First-principles data

Q: What does r2SCAN meta-GGA give for a (110) film of Ca5Zn4Ge (about 10 Å thick (on the ordered crystal's own axes))?
A: The E_vac − EF is 3.12 eV.

Task: estimate the v2-sregTM result for the (010) surface of Sc6Te3SeS2 [C2/m] (11.6 Å film).
Answer: E_vac − EF 3.24 eV